DFT results

When Rh₂VO₆ (P321) is calculated with HSE06, the magnitude of the largest Rh magnetic moment within atomic spheres is 0.42 Bohr magnetons, the magnitude of the largest V magnetic moment within atomic spheres is 0.12 Bohr magnetons and the magnitude of the largest O magnetic moment within atomic spheres is 0.12 Bohr magnetons.

We ran r2SCAN on FeRh₆Pd (P4/mmm) and found that its magnetic moment is 0.00 Bohr magnetons per atom.

We ran r²SCAN+rVV10 on Ta₂PtTe₆ (C2/m) and found that its absorption cross section per unit volume of a small sphere in water from 400 to 700 nm is 11 μm²/μm³ and its absorption cross section per unit volume of a small sphere in water from 700 to 1350 nm is 3.6 μm²/μm³.

We ran r2SCAN on Ti₈Ta₂Nb (C2/m) and found that its site-averaged Nb spin moment (incl. induced contributions) is 0.65 Bohr magnetons.

When Fe₄Rh₃Pt (Pmma) is calculated with r2SCAN, the plasma energy is 4.69 eV, the rms electron group velocity at E_F is 3.78 ×10⁵ m/s, the ρ_0λ product is 13.3 ×10⁻¹⁶ Ω m², the ω_p,min is 4.50 eV, the maximum plasma frequency is 4.86 eV and the product of resistivity and electron mean free path along the most favourable axis is 11.1 ×10⁻¹⁶ Ω m².

We ran r2SCAN on YMg₂ZrAu₄ (P4/mmm) and found that its Bader volume averaged over Y sites is 14.7 Å3, its Bader volume averaged over Mg sites is 6.2 Å3, its Bader volume averaged over Zr sites is 13.8 Å3 and its Bader volume averaged over Au sites is 29.0 Å3.

We ran r²SCAN+U on SrMo4O12 (Im-3m) and found that its Mo magnetic moment is 0.10 Bohr magnetons.

We ran r2SCAN on Y₄SnGeC (Cmcm) and found that its DOS at E_F with SOC is 0.07 per eV per atom.

We ran r²SCAN+rVV10 on SrAgNpTe₃ (P2₁/m) and found that its shortest Ag–Te distance is 2.85 Å, its shortest Np–Te distance is 3.11 Å and its shortest Sr–Te distance is 3.35 Å.

We ran r2SCAN on CaIrB (Cmce) and found that its plasma energy is 2.93 eV, its rms electron group velocity at E_F is 4.42 ×10⁵ m/s, its ρ_0λ product is 29.4 ×10⁻¹⁶ Ω m², its ω_p,min is 1.33 eV, its maximum plasma frequency is 3.64 eV and its product of resistivity and electron mean free path along the most favourable axis is 19.7 ×10⁻¹⁶ Ω m².

We ran r²SCAN+rVV10 shifted to the HSE06 gap on C₈H₁₂Cu₂O₈P₂ (P2₁/c) and found that its long-wavelength refractive index is 1.74, its ion-clamped dielectric constant is 3.04, its real refractive index (589 nm) is 1.79, its birefringence Δn at long wavelengths is 0.165, its Δn(589 nm) is 0.185 and its ν_d is 20.

We ran r2SCAN on Rb₃RhF₇ (Cm) and found that its shortest Rh–F distance is 1.90 Å and its shortest Rb–F distance is 2.71 Å.

We ran r2SCAN on ZrNi4Sn (F-43m) and found that its Zr magnetic moment is -0.05 Bohr magnetons and its Ni magnetic moment is 0.21 Bohr magnetons.

We ran r2SCAN on Hf₂TiAl (P4/mmm) and found that its plasma energy is 2.92 eV, its rms electron group velocity at E_F is 2.77 ×10⁵ m/s, its ρ_0λ product is 17.3 ×10⁻¹⁶ Ω m², its ω_p,min is 2.78 eV, its maximum plasma frequency is 2.99 eV and its product of resistivity and electron mean free path along the most favourable axis is 16.8 ×10⁻¹⁶ Ω m².

When AgSbSe₂ (R-3m) is calculated with r2SCAN, the absorption cross section per unit volume of a small sphere in water from 400 to 700 nm is 6.3 μm²/μm³ and the absorption cross section per unit volume of a small sphere in water from 700 to 1350 nm is 0.87 μm²/μm³.

We ran HSE06 on Pd₃Te₄ (C2/m) and found that its calculated band gap E_g is 0.00 eV. Experiment gives Pd1.5Te2 (alloy) a band gap of 0 eV (a metal, no gap).

When NiTiF6 (Fm-3m) is calculated with HSE06, the magnitude of the largest Ni magnetic moment within atomic spheres is 1.78 Bohr magnetons.

We ran r2SCAN on Ac₂H₄Te (R-3m) and found that its Bader volume averaged over Ac sites is 24.4 Å3, its Bader volume averaged over H sites is 10.7 Å3 and its Bader volume averaged over Te sites is 40.5 Å3.

We ran r2SCAN on CaY₂S₃ (P-3m1) and found that its L* is 81, its CIELAB a* (+ red, − green) is -1, its CIELAB b* is 51 and its C* is 51.

When WMoSeS₃ (P-6m2) is calculated with r²SCAN+rVV10 shifted to the HSE06 gap, the calculated absorption onset energy minus bandgap is 0.86 eV, the absorption threshold for vertical transitions at α = 10 μm⁻¹ is 2.19 eV, the direct absorption coefficient at 589 nm is 4.4 per μm and the theoretical maximum power conversion efficiency of a 0.5 μm thick solar cell from direct absorption is 12.4 %.

We ran r2SCAN on Hf₂N₂S (P-3m1) and found that its average Hf Bader charge is 2.40 e, its average N Bader charge is -1.74 e and its average S Bader charge is -1.32 e.

We ran r2SCAN on Li₄GaIrO₆ (C2) and found that its energy separation to the next valence band of the same spin is 0.36 eV.

We ran r²SCAN+rVV10 on Y₂InP (R-3m) and found that its reflectivity (450 nm) is 39 %, its reflectivity (550 nm) is 43 %, its reflectivity (633 nm) is 40 % and its reflectivity (650 nm) is 40 %.

We ran r2SCAN on VNi₆Ga (P4/mmm) and found that its Ga 4p PDOS per atom integrated over occupied states is 2.6 and its band center ε_4p − E_F of occupied Ga states is -4.43 eV.